Simulation summary

With r2SCAN+U shifted to the HSE06 gap, we obtain for YMn2PaO8 [#5] a long-wavelength limit of the optical refractive index n$_{∞}$ of 2.38, an electronic dielectric constant of 5.64, a n at 589 nm of 2.50, a birefringence Δn at long wavelengths of 0.157, a birefringence at 589 nm of 0.189 and a ν$_{d}$ of 14.
Calculations on tetragonal GdPuO$_{4}$ [No. 141] with r2SCAN+U yield a size of the O NMR quadrupolar coupling C$_{Q}$ of 1.96 MHz and a highest-frequency O NQR line of 0.522 MHz.
With r2SCAN shifted to the HSE06 gap, we obtain for tetragonal BeZnGe$_{2}$As$_{4}$ [No. 82] a long-wavelength limit of the optical refractive index n$_{∞}$ of 3.35, an electronic dielectric constant of 11.2, a n at 589 nm of 4.13, a birefringence Δn at long wavelengths of 0.003, a birefringence at 589 nm of 0.070 and a photon energy at which the direct absorption coefficient reaches 1 μm⁻¹ of 1.66 eV.
Calculations on orthorhombic Rb$_{2}$Ag$_{2}$GeSe$_{4}$ [No. 70] with DFT-HSE06 yield a calculated direct band gap of 2.23 eV and a calculated band gap with SOC of 2.18 eV. When Rb2Ag2GeSe4 (orthorhombic) is measured, the band gap is 1.83 eV.